According to LC-ωPBE-D3(BJ)/SMD//B3LYP-D4, the aqueous cleavage of the Hf-O bond of Hf(OH)3-OSi(OH)3 (a cluster model of a silicate of Hf) by HF2⁻ (3 further explicit waters, etchant at 1 mol/L, a path on which the metal first binds the new group) (remark: this method missed its lab check; includes the metal's uptake of water; the metal may hold too few waters; forms with a further bridge, which can be much lower, were left out) has a free-energy change from the separated reactants to the third intermediate at 25 °C (scissile bond intact, incoming non-water group coordinated to the metal) of -83.6 kJ mol⁻¹ and a Gibbs free energy of the product complex relative to the separated reactants at 25 °C of -90.4 kJ mol⁻¹. At the r2SCAN with semicore states level, an In atom (bonded to 6 O at 2.06 to 2.57 Å) in amorphous In-Ga oxide (In:Ga = 2:1) (defect-free, quenched sample 1) (remark: such values missed their lab check, which had only other elements; a learned potential made the glass) shows a QCC C_Q for In-115 of 257 MHz.